rev-vdW-DF2 predicts that the reaction Ni(iPr-amd)2* → Ni(CH3CH(CH3)NC(CH3)NC(CH3)CH3)(iPr-amd)* + H* on Al/Ni-terminated NiAl(110) precovered with 12.2 Al per nm² (1.64 nm² cell, iPr-amd: N,N'-diisopropylacetamidinate) (remark: this method missed its lab check on clean surfaces' barriers; the surface itself rearranges; the clean surface was searched harder than the layer; it binds differently on the clean surface) has a change in transition-state energy from the clean surface, with both energies relative to the gas of -1.71 eV. rev-vdW-DF2 predicts that SiH3N(CH3)2* dissociation to SiH2N(CH3)2* + H* on the (112) face of Si-terminated tetragonal MoSi2 carrying 8.1 CO per nm² (slab area 1.24 × 10⁻¹⁴ cm² per cell) (remark: this method missed its lab check on clean surfaces' barriers; the layer has a lower arrangement that the search missed; the surface itself rearranges; counts from the reactant's rearranged layer; the top may be too high, as its layer is in a higher form than the reactant's; may include a further rebuilding of the surface; only an estimate, as no saddle converged; it binds differently on the clean surface) has a change in transition-state energy from the clean surface, with both energies relative to the gas of 1.54 eV. optB88-vdW//rev-vdW-DF2 predicts that CH3CH2OH* decomposition to CH2CH2OH* and H* on the (111) face of rhodium carrying 1.9 acetylacetonate groups per square nanometer (1.57 nm² cell, acac: acetylacetonate) (remark: the same calculation in rev-vdW-DF2 missed its lab check on clean surfaces' barriers; the clean surface's cell may differ in width) has a change in transition-state energy from the clean surface, with both energies relative to the gas of -0.11 eV. rev-vdW-DF2 predicts that the reaction Ni(tmeda)Cl2* → Ni(tmeda)Cl* + Cl* on Ni/Si-terminated NiSi(111) precovered with 2.6 H per nm² (1.54 nm² cell, tmeda: tetramethylethylenediamine) (remark: this method missed its lab check on clean surfaces' barriers; it binds differently on the clean surface) has a change in transition-state energy from the clean surface, with both energies relative to the gas of 0.44 eV. r2SCAN+rVV10//rev-vdW-DF2 gives the reaction H2O* + O* → 2 OH* on Si-terminated TaSi2(10-12) precovered with 11.8 O per nm² (slab area 1.53 × 10⁻¹⁴ cm² per cell) (remark: the same calculation in rev-vdW-DF2 missed its lab check on clean surfaces' barriers; the layer has a lower arrangement that the search missed; the surface itself rearranges; the layer rearranges into a lower form than its reference; the barrier may be too low, as DFT didn't follow the whole path) a change in transition-state energy from the clean surface, with both energies relative to the gas of -0.62 eV. rev-vdW-DF2 gives the reaction Si2Cl6* → SiCl2SiCl3* + Cl* on Si-terminated IrSi(011) (axes b < a < c) precovered with 10.2 P per nm² (1.57 nm² cell) (remark: this method missed its lab check on clean surfaces' barriers; the saddle has no imaginary mode on a rigid slab; DFT didn't follow the whole path; it binds differently on the clean surface) a change in transition-state energy from the clean surface, with both energies relative to the gas of -0.05 eV. RPBE//rev-vdW-DF2 gives HCOOH* → CHOH* + O* on Ru(0001) at a DMBD precoverage of 1.3 nm⁻² (1.59 nm² cell, dmbd: 2,3-dimethylbutadiene) (remark: the clean surface's cell may differ in width) a change in transition-state energy from the clean surface, with both energies relative to the gas of 0.09 eV. r2SCAN+rVV10//rev-vdW-DF2 predicts that the reaction MoCl4* + B* → MoCl3* + BCl* on Mo(321) precovered with 16.2 B per nm² (1.11 nm² cell) (remark: the same calculation in rev-vdW-DF2 missed its lab check on clean surfaces' barriers; the search may have missed a lower arrangement of the layer; only an estimate, as no saddle converged) has a change in transition-state energy from the clean surface, with both energies relative to the gas of 2.23 eV. optB88-vdW//rev-vdW-DF2 gives the splitting of surface-bound AlH(CH3)2 into adsorbed Al(CH3)2 and one hydrogen adatom on the aluminum-terminated (110) face of Al3Ti precovered with 10.0 chlorine atoms per square nanometer (slab area 1.4 × 10⁻¹⁴ cm² per cell) (remark: the same calculation in rev-vdW-DF2 missed its lab check on clean surfaces' barriers; the layer has a lower arrangement that the search missed; the barrier may be far too high, as the path may not begin at the reactant's lowest pose; the saddle has no imaginary mode on a rigid slab; the surface itself rearranges; may include a further rebuilding of the surface; it binds differently on the clean surface) a change in transition-state energy from the clean surface, with both energies relative to the gas of -0.16 eV. optB88-vdW//rev-vdW-DF2 predicts that the reaction Co(tmeda)Cl2* → Co(tmeda)Cl* + Cl* on Co/Si-terminated CoSi(100) precovered with 3.8 I per nm² (1.56 nm² cell, tmeda: tetramethylethylenediamine) (remark: the same calculation in rev-vdW-DF2 missed its lab check on clean surfaces' barriers; the search may have missed a lower arrangement of the layer; the clean surface was searched harder than the layer; it binds differently on the clean surface) has a change in transition-state energy from the clean surface, with both energies relative to the gas of 1.24 eV. rev-vdW-DF2 gives the reaction Ru(acac)3* → Ru(acac)2* + acac* on Al-terminated RuAl(100) precovered with 14.9 Al per nm² (1.61 nm² cell, acac: acetylacetonate) (remark: this method missed its lab check on clean surfaces' barriers; the layer is metastable; the clean surface's value is doubtful; it binds differently on the clean surface) a change in transition-state energy from the clean surface, with both energies relative to the gas of -0.59 eV. RPBE//rev-vdW-DF2 predicts that the reaction Co(iPr-dad)2* → Co(CH3CH(CH3)NCHCNCH(CH3)CH3)(iPr-dad)* + H* on Si-terminated CoSi2(111) precovered with 16.1 Si per nm² (1.49 nm² cell, iPr-dad: 1,4-diisopropyl-1,4-diazabutadiene) (remark: the barrier may be too high, as the path starts above the reactants' lowest state; it binds differently on the clean surface) has a change in transition-state energy from the clean surface, with both energies relative to the gas of 0.32 eV. rev-vdW-DF2 predicts that CH3CH2OH* decomposition to CH2CH2OH* and H* on the (111) face of iridium carrying 3.1 acetylacetonate groups per square nanometer (1.61 nm² cell, acac: acetylacetonate) (remark: this method missed its lab check on clean surfaces' barriers; the layer has a lower arrangement that the search missed; the layer rearranges into a higher form than its reference, and a lower one may exist; the search may have missed a lower arrangement of the layer; the clean surface's cell may differ in width) has a change in transition-state energy from the clean surface, with both energies relative to the gas of 0.80 eV. optB88-vdW//rev-vdW-DF2 gives the reaction Ti(N(CH3)2)2Cl2* → Ti(N(CH3)2)2Cl* + Cl* on Al-terminated γ-TiAl(110) precovered with 5.8 C2H5 per nm² (1.37 nm² cell) (remark: the same calculation in rev-vdW-DF2 missed its lab check on clean surfaces' barriers; the barrier may be too high, as the path starts above the reactants' lowest state; the surface itself rearranges; the program warned about an electronic state; the layer rearranges into a higher form than its reference, and a lower one may exist; may include a further rebuilding of the surface; it binds differently on the clean surface) a change in transition-state energy from the clean surface, with both energies relative to the gas of 2.29 eV. r2SCAN+rVV10//rev-vdW-DF2 gives the reaction SiH2I2* → SiH2I* + I* on Si-terminated tetragonal WSi2(112) precovered with 4.0 N(CH3)2 per nm² (1.24 nm² cell) (remark: the same calculation in rev-vdW-DF2 missed its lab check on clean surfaces' barriers; the barrier may be too high, as the path starts above the reactants' lowest state; the saddle has no imaginary mode on a rigid slab; the layer rearranges into a higher form than its reference, and a lower one may exist; it binds differently on the clean surface) a change in transition-state energy from the clean surface, with both energies relative to the gas of 0.80 eV. rev-vdW-DF2 predicts that surface RhCl(CO)2 splitting into RhCl(CO) and CO, all adsorbed, on Al/Rh-terminated RhAl(110) precovered with 5.9 CH3 per nm² (slab area 1.01 × 10⁻¹⁴ cm² per cell) (remark: this method missed its lab check on clean surfaces' barriers) has a change in transition-state energy from the clean surface, with both energies relative to the gas of 0.83 eV. r2SCAN+rVV10//rev-vdW-DF2 predicts that the reaction Si2H6* → 2 SiH3* on Ni-terminated δ-Ni2Si(100) (axes b < a < c) precovered with 2.9 PF3 per nm² (slab area 1.05 × 10⁻¹⁴ cm² per cell) (remark: the same calculation in rev-vdW-DF2 missed its lab check on clean surfaces' barriers; the barrier may be too high, as the path starts above the reactants' lowest state; the saddle has no imaginary mode on a rigid slab; the layer rearranges into a higher form than its reference, and a lower one may exist; the barrier may be too low, as DFT didn't follow the whole path; the clean surface was searched harder than the layer; an earlier saddle may be higher) has a change in transition-state energy from the clean surface, with both energies relative to the gas of 0.28 eV. optB88-vdW//rev-vdW-DF2 predicts that the splitting of surface-bound SiCl4 into adsorbed SiCl3 and one chlorine adatom on the silicon-terminated (110) face of Mo3Si precovered with 5.9 iodine atoms per square nanometer (slab area 1.35 × 10⁻¹⁴ cm² per cell) (remark: the same calculation in rev-vdW-DF2 missed its lab check on clean surfaces' barriers; the layer rearranges into a higher form than its reference, and a lower one may exist; DFT didn't follow the whole path; the clean surface's value is doubtful) has a change in transition-state energy from the clean surface, with both energies relative to the gas of 2.48 eV. RPBE//rev-vdW-DF2 predicts that the reaction SiH2Cl2* → SiH2Cl* + Cl* on Si-terminated C54-TiSi2(111) precovered with 3.9 (Cp) per nm² (1.82 nm² cell) (remark: the layer has a lower arrangement that the search missed; the barrier may be too high, as the path starts above the reactants' lowest state; only an estimate, as no saddle converged; it binds differently on the clean surface; the clean surface's cell may differ in width; the clean surface's value is doubtful; further bonds break past the saddle) has a change in transition-state energy from the clean surface, with both energies relative to the gas of 1.17 eV. rev-vdW-DF2 gives the reaction Pt(CH3)3(Cp)* → Pt(CH2)(CH3)2(Cp)* + H* on Si-terminated PtSi(011) (axes b < a < c) precovered with 5.7 Cl per nm² (slab area 1.58 × 10⁻¹⁴ cm² per cell) (remark: this method missed its lab check on clean surfaces' barriers; the surface itself rearranges; the layer rearranges into a higher form than its reference, and a lower one may exist; it binds differently on the clean surface) a change in transition-state energy from the clean surface, with both energies relative to the gas of 2.01 eV. rev-vdW-DF2 gives the reaction Cu(hfac)(vtms)* → Cu(vtms)* + hfac* on Al-terminated θ-CuAl2(001) precovered with 1.6 CH3CH(CH2)CH3 per nm² (1.83 nm² cell, hfac: hexafluoroacetylacetonate, vtms: vinyltrimethylsilane, SiC5H12) (remark: this method missed its lab check on clean surfaces' barriers; the layer has a lower arrangement that the search missed; the clean surface's value is doubtful) a change in transition-state energy from the clean surface, with both energies relative to the gas of -0.14 eV. RPBE//rev-vdW-DF2 predicts that the reaction Sc(Me-amd)Cp2* → ScCp2* + Me-amd* on Al/Sc-terminated Al3Sc(111) precovered with 2.0 Me-amd per nm² (2.03 nm² cell, Me-amd: N,N'-dimethylacetamidinate) (remark: it binds differently on the clean surface; the clean surface's value is doubtful) has a change in transition-state energy from the clean surface, with both energies relative to the gas of 3.47 eV.